Computed values

Na2Si7As6 in C2/m, monoclinic | r2SCAN+rVV10 | weighted surface energy of the Wulff shape: 0.42 J/m^2 | Wulff area ratio A_{hkl}/A_total for the dominant form: 49 % | equilibrium morphology flatness: 1.5 | degree of elongation of the equilibrium particle shape: 2.47 | Wulff crystal sphericity: 0.73 | formation energy of a 5 nm nanoparticle: -0.126 eV per atom
TiPtSi in F-43m, cubic | r2SCAN+rVV10 | calculated energy band gap: 1.1 eV